We ran DFT-HSE06 on RhPt<sub>5</sub> (space group No. 65) (-3% biaxial strain in the (010) plane) and found that its density of states within about 0.2 eV of the Fermi level is 1.175 states/eV per atom, its energy relative to the unstrained cell is 29.68 meV/atom and its mean in-plane stress, positive in tension is -11.46 GPa.
When CSi<sub>3</sub> (space group No. 187) is calculated with DFT-HSE06, the density of states within about 0.2 eV of the Fermi level is 0.097 states/eV per atom.
When Sc2Si (space group P-3m1) is calculated with r²SCAN+D3(BJ), the density of states within about 0.2 eV of the Fermi level is 1.008 states/eV per atom and the mean Fermi velocity is 2.147 10⁵ m/s.
When InAl<sub>2</sub>NAs<sub>2</sub> (space group No. 156) is calculated with DFT-r2SCAN, the density of states within about 0.2 eV of the Fermi level is 0.093 states/eV per atom.
When SrAg<sub>4</sub> (space group No. 139) is calculated with WC, the density of states within about 0.2 eV of the Fermi level is 0.330 states/eV per atom.
We ran WC on MgPt<sub>2</sub>Ga (space group No. 139) and found that its density of states within about 0.2 eV of the Fermi level is 0.212 states/eV per atom, its mean Fermi velocity is 10.79 10⁵ m/s, its Drude plasma energy (mean over directions) is 6.781 eV, its Drude plasma energy (in the basal plane) is 5.234 eV, its Drude plasma energy (along c) is 9.119 eV and its resistivity times mean free path, ρλ (mean over directions) is 12.30 10⁻¹⁶ Ω m².
When AgF (space group I4/mmm) is calculated with DFT (LDA), the density of states within about 0.2 eV of the Fermi level is 0.328 states/eV per atom and the mean Fermi velocity is 2.475 10⁵ m/s.
We ran rev-vdW-DF2 on VSn<sub>2</sub>S<sub>2</sub>Se<sub>4</sub> (space group No. 156) (on the lattice of TaSn2S2Se4) and found that its density of states within about 0.2 eV of the Fermi level is 0.496 states/eV per atom, its spin polarisation near the Fermi level is 73.43 % and its largest spin moment on one atom is 1.368 μB.
When Hf2ScN (space group P63/mmc) (+1.2% uniaxial strain along [11-20]) is calculated with r²SCAN+SOC, the density of states within about 0.2 eV of the Fermi level is 0.767 states/eV per atom.
When ScMo5 (space group C2/m) (-1.5% biaxial strain in the (001) plane) is calculated with DFT-r2SCAN, the density of states within about 0.2 eV of the Fermi level is 0.665 states/eV per atom, the energy relative to the unstrained cell is 9.372 meV/atom and the mean in-plane stress, positive in tension is -6.238 GPa.
We ran DFT-r2SCAN on Zr<sub>4</sub>C<sub>3</sub>N (space group No. 221) (on the lattice of Ti4C3N) and found that its density of states within about 0.2 eV of the Fermi level is 0.172 states/eV per atom.
When YTiZr (space group No. 156) (on the lattice of YScZr) is calculated with DFT (LDA), the density of states within about 0.2 eV of the Fermi level is 1.742 states/eV per atom and the mean Fermi velocity is 2.326 10⁵ m/s.
When NiAs-type titanium monosulphide (-2.4% biaxial strain in the (10-10) plane) is calculated with DFT-r2SCAN (remark: doubtful: the average over energy may be far from the value at the Fermi level itself, and can even change the other way), the density of states within about 0.2 eV of the Fermi level is 0.605 states/eV per atom.
When Nb<sub>3</sub>Au (space group No. 65) is calculated with DFT-PBEsol, the density of states within about 0.2 eV of the Fermi level is 0.685 states/eV per atom, the mean Fermi velocity is 4.659 10⁵ m/s, the Drude plasma energy (mean over directions) is 5.736 eV and the resistivity times mean free path, ρλ (mean over directions) is 9.290 10⁻¹⁶ Ω m².
We ran DFT-r2SCAN on TaNb (space group No. 67) (on the lattice of TaW) and found that its density of states within about 0.2 eV of the Fermi level is 1.287 states/eV per atom, its mean Fermi velocity is 4.821 10⁵ m/s, its Drude plasma energy (mean over directions) is 8.669 eV and its resistivity times mean free path, ρλ (mean over directions) is 4.406 10⁻¹⁶ Ω m².
We ran DFT-PBEsol on YScSe<sub>2</sub> (space group No. 123) and found that its density of states within about 0.2 eV of the Fermi level is 0.558 states/eV per atom, its mean Fermi velocity is 6.745 10⁵ m/s, its shear modulus (Hill average) is 37.61 GPa, its Young's modulus (Hill average) is 98.74 GPa, its elastic constant C11 is 138.6 GPa and its elastic constant C12 is 103.9 GPa.